Calculated properties

Calculations on a (001) slab of Rh₂Si (rhodium silicide) (Pnma) (11.1 Å thick) with HSEsol (remark: doubtful: it includes the strain energy of another functional's geometry) yield a surface energy of 2.60 J/m².
With vdW-DF2, we obtain for the (001) surface of K2MoO2S2 (C2/c) (12.3 Å film) (remark: doubtful: it includes the strain energy of another functional's geometry) a surface energy of 0.22 J/m².
Calculations on a (100) slab of intermetallic Pt₂CuAl (I4/mmm) (6.0 Å thick) with r²SCAN yield a surface energy of 2.00 J/m².
With TM, we obtain for a (110) slab of intermetallic Mg₄La₂AuAg (Amm2) (6.0 Å thick) (remark: doubtful: it includes the strain energy of another functional's geometry) a surface energy of 1.24 J/m².
Calculations on a (001) slab of intermetallic HfIn₂ (I4₁/amd) (20.1 Å thick) with r2SCAN+SOC (remark: doubtful: it includes the strain energy of another functional's geometry) yield a surface energy of 1.20 J/m².
Calculations on a (010) slab of ZrSSe (Pnma) (7.7 Å thick) with GGA-PBEsol yield a surface energy of 0.80 J/m².
Calculations on a (100) slab of intermetallic LaYBi (P4/nmm) (9.2 Å thick) with LDA (remark: doubtful: it includes the strain energy of another functional's geometry) yield a surface energy of 1.10 J/m².
Calculations on a (110) slab of Nb₅Pd₄As₄ (niobium palladium arsenide) (I4/m) (22.2 Å thick) with vdW-DF2 (remark: doubtful: it includes the strain energy of another functional's geometry) yield a surface energy of 0.98 J/m².
With rev-vdW-DF2, we obtain for the (100) surface of SrAg2GeSi (I4mm) (8.7 Å film) (remark: doubtful: it includes the strain energy of another functional's geometry) a surface energy of 1.07 J/m².
Calculations on the (100) surface of YPdAuAg (I-4m2) (6.2 Å film) with HSE06 (remark: doubtful: it includes the strain energy of another functional's geometry) yield a surface energy of 1.11 J/m².
Calculations on a (11-20) slab of intermetallic PtNi₂Cu₃ (P-6m2) (3.9 Å thick) with HSE06 (remark: doubtful: it includes the strain energy of another functional's geometry) yield a surface energy of 1.32 J/m².
With HSEsol, we obtain for the (110) surface of RuPdGa2 (Fm-3m) (8.5 Å film) (remark: doubtful: it includes the strain energy of another functional's geometry) a surface energy of 1.51 J/m².
With PET-OMat-S (machine-learned potential), we obtain for the (110) surface of MoRu2Al (P4/mmm) (8.4 Å film) a surface energy of 2.47 J/m².
Calculations on a (101) slab of intermetallic Ta₃Nb₂Au (P4/mmm) (12.6 Å thick) with GGA-PBEsol yield a surface energy of 2.58 J/m².
Calculations on a (11-20) slab of Ti₄AlGeN₂ (P-6m2) (4.5 Å thick) with r²SCAN yield a surface energy of 2.17 J/m².
Calculations on a (11-20) slab of BeHgS₂ (beryllium mercury sulfide) (R3m) (9.3 Å thick) with r2SCAN+D4 yield a surface energy of 0.24 J/m².
Calculations on a (010) slab of Hf₂NiGeSi (C2/m) (7.7 Å thick) with HISS (remark: doubtful: it includes the strain energy of another functional's geometry) yield a surface energy of 2.55 J/m².
With HSE06, we obtain for the (100) surface of RhAl8 (I4/mmm) (8.4 Å film) (remark: doubtful: it includes the strain energy of another functional's geometry) a surface energy of 1.06 J/m².
Calculations on a (010) slab of Ga₂Ti₂O₇ (gallium titanium oxide) (P2₁/c) (9.8 Å thick) with r2SCAN+D3(BJ)-ATM yield a surface energy of 1.10 J/m².
Calculations on the (10-10) surface of IrCo4Pt (P-3m1) (6.8 Å film) with GGA-PBEsol yield a surface energy of 2.63 J/m².
Calculations on a (11-20) slab of delafossite ScAgO₂ (8.0 Å thick) with MACE-MPA-0 (machine-learned potential) yield a surface energy of 0.98 J/m².
With GGA-PBEsol, we obtain for a (110) slab of ordered NbW₀.₅Mo₀.₅ (P4/mmm) (9.0 Å thick) a surface energy of 2.92 J/m².
Calculations on a (11-20) slab of SrCoAsO₆ (P312) (4.9 Å thick) with r2SCAN+rVV10 yield a surface energy of 0.78 J/m².
Calculations on a (100) slab of intermetallic YAu₂Al₂ (I4/mmm) (6.1 Å thick) with MACE-MPA-0 (machine-learned potential) yield a surface energy of 1.13 J/m².